Simulation summary

r2SCAN run on RbGdS2 in R-3m, No. 166 finished: modulus of rigidity = 28 GPa, E-modulus = 69 GPa
r2SCAN+rVV10 run on 2-MnP4 finished: modulus of rigidity = 126.6 GPa, E-modulus = 296 GPa
r2SCAN+rVV10 run on Hg3(BO3)2 in R-3c finished: modulus of rigidity = 20 GPa, E-modulus = 52 GPa
r2SCAN+rVV10 run on Rb2HgSe2 in Ibam, No. 72 finished: modulus of rigidity = 7 GPa, E-modulus = 19 GPa